First-principles data

According to PET-OMat-S (machine-learned potential), CoPt$_{2}$Cu [P$\bar{6}$m2] has a lowest Γ-point phonon frequency excluding acoustic modes (imaginary reported as negative) of 54.47 cm⁻¹.

At the DFT-LDA level, D0a MoNi$_{3}$ (same cell size and shape as TaNi$_{3}$) shows a density of states within about 0.2 eV of the Fermi energy of 0.858 states/eV per atom.

At the PET-OMat-S (machine-learned potential) level, ordered W$_{0.5}$Mo$_{0.5}$O$_{3}$ [Cmcm] (Cmcm chemical order, 67% hetero-pairs) shows an energy relative to the Pmm2 ordering of 8.930 meV per atom.

At the MACE-MPA-0 (machine-learned potential) level, InGaPSb [Pmm2] (on the lattice of InGaAsSb) shows a lowest Γ-point phonon frequency excluding acoustic modes (imaginary reported as negative) of 68.78 cm⁻¹.

At the PW91 level, ordered Na$_{0.5}$Li$_{0.5}$C [Imm2] (+3% biaxial strain parallel to (010)) (remark: without LO-TO splitting) shows a highest-frequency Γ mode without LO–TO splitting of 1878 cm⁻¹.

At the HSE06@PBE level, SnSi$_{5}$C$_{6}$ [P3m1] shows a calculated bandgap energy of 1.60 eV.

According to DFT (PBEsol), LaCeO$_{3}$ [P3m1] (+0.8% biaxial strain parallel to (0001)) has a unit-cell parameter a of 3.882 Å, a c of 5.943 Å, a ρ of 7.000 g/cm³, a mean distance to the closest neighbouring atom of 2.383 Å, a minimum first-shell coordination distance d$_{min}$ of La of 2.353 Å and a longest La bond length in the first coordination shell of 2.664 Å.

At the DFT-LDA level, Co$_{3}$Ni$_{3}$GeSi$_{2}$ [Pm] (remark: doubtful: it includes the strain energy of another functional's geometry) shows an enthalpy of formation of -0.42 eV/atom.

At the optB88-vdW level, ordered Ge$_{1.5}$Si$_{1.5}$N$_{4}$ [P$\bar{6}$] (+1% biaxial strain parallel to (0001)) (remark: doubtful) shows an orientationally averaged effective hole mass (harmonic average) of 3.446 m₀.

According to r2SCAN meta-GGA, HfVN2 [P4/mmm] (remark: doubtful) has a net magnetic moment μ of 0.51 μ_B/atom.

According to r2SCAN meta-GGA, SnPbCd$_{2}$Zn$_{4}$Te$_{8}$ [Pm] (-2.4% biaxial strain parallel to (010)) has a unit-cell parameter a of 8.645 Å, a cell parameter along the b axis of 4.531 Å, a c of 13.12 Å, a ρ of 5.988 g/cm³, a mean distance to the closest neighbouring atom of 2.700 Å and a minimum first-shell coordination distance d$_{min}$ of Te of 2.619 Å.

According to PW91, In3GaSe4 [I-42m] has an enthalpy of formation of -0.48 eV/atom.

At the r2SCAN meta-GGA level, RuRh [Pm$\bar{3}$m] (remark: doubtful: it includes the strain energy of another functional's geometry) shows a ΔE relative to P2/m of 483.9 meV per atom.

At the MACE-MPA-0 (machine-learned potential) level, Pt$_{5}$PdGe$_{2}$Si [Amm2] shows a K$_{0}$ of 197 GPa.

According to DFT-LDA, ordered InSe$_{0.75}$S$_{0.25}$ [P3m1] has an enthalpy of formation of -0.50 eV/atom.

At the r2SCAN meta-GGA level, ordered CdCl$_{1.5}$Br$_{0.5}$ [P$\bar{6}$m2] shows a volume of 30.7 A^3/atom.

At the DFT (PBEsol) level, pyrochlore Lu$_{2}$Zr$_{2}$O$_{7}$ [Fd$\bar{3}$m] shows an elastic stiffness coefficient c$_{44}$ of 83.07 GPa.

At the DFT (PBE) level, Ru$_{2}$NF$_{2}$Cl [Pmmm] shows a density of states within about 0.2 eV of the Fermi energy of 0.478 states/eV per atom.

At the DFT (PBE) level, ZrNbN$_{2}$ [Pmmn] (remark: doubtful: it includes the strain energy of another functional's geometry) shows an energy relative to the Pmma ordering of -32.19 meV per atom.

At the HSE06@PBE level, LuH3O3 [P63] shows a calculated bandgap energy of 5.79 eV.

According to r2SCAN meta-GGA, Pb2HfSnO6 [Pmm2] has a unit-cell parameter a of 4.116 Å, a cell parameter along the b axis of 5.791 Å, a c of 5.869 Å, a ρ of 9.587 g/cm³, a mean distance to the closest neighbouring atom of 2.108 Å and a minimum first-shell coordination distance d$_{min}$ of Hf of 2.017 Å.

According to DFT-LDA, YSc$_{2}$N$_{3}$ [C2/m] has a unit-cell parameter a of 16.79 Å, a cell parameter along the b axis of 3.232 Å, a c of 5.601 Å, a ρ of 5.117 g/cm³, a mean distance to the closest neighbouring atom of 2.253 Å and a cell angle beta (conventional cell) of 109.5 degrees.

At the optB88-vdW level, CdHgSSe [P3m1] (-3% biaxial strain in the (0001) plane) shows a calculated bandgap energy of 0.00 eV.

At the DFT (PBE) level, BaTi2HfO6 [R32] (at 6 GPa) shows a density of states within about 0.2 eV of the Fermi energy of 0.403 states/eV per atom, a spin polarisation near the Fermi level of 36.77 % and a maximum local spin moment of 0.536 μB.

According to DFT-LDA, CoRuAl [F$\bar{4}$3m] (remark: doubtful) has a density of states within about 0.2 eV of the Fermi energy of 0.799 states/eV per atom and a spin polarisation near the Fermi level of 19.30 %.

At the GW (G0W0 from PBEsol) level, ordered Si$_{0.5}$Ge$_{0.5}$ [Cm] shows a calculated E$_{g}$^dir of 1.440 eV.

At the WC level, CuIn [P4/mmm] (initial space group Cmmm) shows a density of states within about 0.2 eV of the Fermi energy of 0.364 states/eV per atom.

At the r2SCAN meta-GGA level, Ba2PbSnO6 [I4/m] (at 6 GPa) shows an orientationally averaged effective hole mass (harmonic average) of 1.505 m₀.

According to optB88-vdW, LaOH [Fddd] (at 6 GPa) has a conduction-band effective mass of 0.54 m₀.

According to r2SCAN meta-GGA, PtSi [Pmmn] (on the lattice of NiSi) has a density of states within about 0.2 eV of the Fermi energy of 0.084 states/eV per atom.

At the r2SCAN meta-GGA level, ordered W$_{0.5}$Mo$_{0.5}$O$_{2}$ [Cmmm] (-1.5% [010] uniaxial strain) shows an electronic DOS g(E$_{F}$) of 0.295 states/eV per atom, a strain energy per atom of 5.242 meV per atom and a stress along the uniaxial loading direction (positive for tension) of -10.07 GPa.

At the PET-OMAD-S (machine-learned potential) level, ordered Si$_{0.5}$Sn$_{0.5}$ [I$\bar{4}$m2] (at a pressure of 2 GPa) shows a volume of 20.5 A^3/atom.